Computed values

Compound; Space group; Case; Theory; Result
HfV3P2; I4mm; +0.75% biaxial strain in the (110) plane; r2SCAN+SOC; "density of states N(E) averaged over approximately EF ± 0.2 eV 0.729 states/eV per atom; total energy per atom referenced to zero strain 2.279 meV per atom; average in-plane normal stress (+ tensile, − compressive) 3.376 GPa"
matlockite-type PbFI; -; -; HSE06 hybrid DFT; formation energy per atom -1.6 eV per atom